crystal, system, functional, remark, impurity-induced excess boundary resistance (resistance × area) [fΩ m²], specific resistance [fΩ m²], mean electron reflectivity [%], Landauer conductance per unit area [×10¹⁵ S/m²]
Ta-decorated Σ9 (114)[11̄0] symmetric tilt grain boundary in fcc Rh, "occupying Rh lattice sites, 3.26 solutes per nm²", PBEsol + Landauer transport, the same calculation in r2SCAN missed its lab check on pure metals' clean boundaries; may not be converged, 0.14, 0.559, 56.9, 1.017